Simulation summary

VTaSi₂ (space group R3̄m) by r2SCAN → volume 16 A^3/atom
Ta2WSnS8 (space group Cm), at 2 GPa by rev-vdW-DF2 → volume 19 A^3/atom
Ag₂SrGeS₄ (space group Pmn2₁) by HSE06 → maximum distance from S to its first-shell neighbors 2.548 Å
HfZrO4 (space group Cmmm) by r2SCAN → volume 13 A^3/atom
Na3AuTe2 (space group I4132) by HSE06 → unit-cell parameter a 11.41 Å, ρ 4.661 g/cc, mean nearest-neighbour (NN) spacing 2.896 Å, distance from sodium to the closest atom in its first coordination shell 3.187 Å, maximum distance from Na to its first-shell neighbors 3.545 Å
BiAgBaS₃ (space group P2₁/m) by SCAN → calculated minimum vertical band gap 1.315 eV
In₂Ta₂C (space group R3̄m) by PBEsol (remark: without LO-TO splitting) → top zone-centre optical mode 674 cm⁻¹
Mn₄NbSc₃ (space group Pmmm) by MACE-MPA-0 (machine-learned potential) → volume 16 A^3/atom
TiSiO₄ (titanium orthosilicate) (space group I4₁/a), +4.5% uniaxial deformation along [110] by QSGW → calculated minimum vertical band gap 5.029 eV
Ru₂Sb₃ (space group R3̄c) by v2-sregTM → mean density of states in a window of roughly ±0.2 eV centred on EF 0.636 states/eV per atom
Al₄Cu₂Fe (space group I4/mmm) by PBEsol → volume 14 A^3/atom
Sn₂NiPd₂Au (space group P3m1) by PBEsol → volume 16 A^3/atom